Ac2O2Te in I4/mmm / r2SCAN meta-GGA / shear modulus 33.4 GPa / Young's modulus 85.6 GPa / Poisson ratio 0.28 / density 8.24 g/cm³ / hydrostatic bulk modulus 64.2 GPa / universal anisotropy index 0.80
C12H12CdI2N2 in C2/c / r2SCAN+rVV10 / nearest neighbours (H–C) 1.08 Å / nearest neighbours (N–C) 1.33 Å / nearest neighbours (C–C) 1.38 Å / nearest neighbours (N–Cd) 2.35 Å / nearest neighbours (Cd–I) 2.88 Å
PbKCl3 in Cmcm / r2SCAN+rVV10 shifted to the HSE06 gap / refractive index at long wavelengths 1.88 / electronic permittivity 3.55 / refractive index at 589 nm 1.94 / birefringence at long wavelengths 0.016 / birefringence at 589 nm 0.018 / Abbe number 23
In2SiS3 in P-1 / r2SCAN+rVV10 / elastic constant (C24) -4.8 GPa / elastic constant (C25) 1.6 GPa / elastic constant (C26) -4.4 GPa / elastic constant (C34) 2.1 GPa / elastic constant (C35) 0.8 GPa / elastic constant (C36) 3.2 GPa
AlFe3Nb2 in P63/mmc / r2SCAN meta-GGA / volume 13.9 Å³ per atom
MoSI in F-43m / r2SCAN meta-GGA / volume 23.9 Å³ per atom
AuNiO2 in R-3m / r2SCAN+U / resistivity times mean free path along worst axis 15.9 ×10⁻¹⁶ Ω m² / spin polarisation of current 65 %
Ga3Fe2Y3O12 garnet / r2SCAN+U / energy above hull 0.0 meV/atom / density 5.51 g/cm³
SnNiO3 in R3c / r2SCAN+U / bulk over shear modulus 2.09 / longitudinal sound speed 6.85 km/s / transverse sound speed 3.70 km/s / mean sound speed 4.13 km/s / Debye temperature 553 K / minimum lattice thermal conductivity 1.6 W/(m K)
IrCrBr6 in C2 / r2SCAN+U+rVV10 shifted to the HSE06 gap / refractive index at 589 nm (nearly perpendicular to the ab plane) 2.33 / refractive index at 589 nm (along b) 2.51 / refractive index at 589 nm (at 3° from a) 2.52
Pt2PoSe3 in C2/m / r2SCAN+rVV10 / mean Bader basin volume (Pt) 18.8 Å³ / mean Bader basin volume (Po) 30.2 Å³ / mean Bader basin volume (Se) 27.0 Å³
PtNiSb4 in P2/m / r2SCAN meta-GGA / plasma frequency 3.87 eV / rms Fermi velocity 6.32 ×10⁵ m/s / resistivity times mean free path 22.0 ×10⁻¹⁶ Ω m² / lowest plasma frequency 3.24 eV / highest plasma frequency 4.37 eV / resistivity times mean free path along best axis 18.8 ×10⁻¹⁶ Ω m²